First-principles data

formula & symmetry & case & method & remark & formation energy E_f [eV] \\
\hline
Hf4C3N & Pm-3m & neutral C vacancy, 32-atom cell, from the pure elements & PET-OMat-S (machine-learned potential) & - & 1.79 \\
ordered Ge₀.₂₅Si₀.₇₅ & P3m1 & neutral germanium vacancy (VGe) (site 3 of 4), 48-atom supercell, Si-rich conditions & GGA-PBE & doubtful: it includes the strain energy of another functional's geometry & 2.51 \\
HfW₂NbO₈ & P2/m & neutral tungsten vacancy (VW), relative to the pure elements, supercell of 24 atoms & WC & doubtful: it includes the strain energy of another functional's geometry & 0.98 \\
Ga6PAs2Sb3 & Pm & neutral Ga vacancy (site 2 of 6), 24-atom cell, from the pure elements & GGA-PBEsol & doubtful & 1.77 \\
MoSeTe & P6₃mc & neutral native selenium interstitial (Seᵢ), relative to the pure elements, supercell of 24 atoms & PBE+D2 & doubtful: it includes the strain energy of another functional's geometry & 3.28 \\
Pb₂SnI₆ & P3̄m1 & neutral copper at an interstitial site (Cuᵢ), relative to the pure elements, supercell of 36 atoms & r²SCAN+rVV10 & doubtful: it includes the strain energy of another functional's geometry & 2.18 \\
ZrSiS & P4/nmm & neutral silicon vacancy (VSi), relative to the pure elements, supercell of 24 atoms & LAK & doubtful: it includes the strain energy of another functional's geometry & 1.79 \\
NiCuAl & P3m1 & neutral aluminum-on-nickel antisite defect (AlNi), relative to the pure elements, supercell of 27 atoms & GGA-PBE & - & -0.46 \\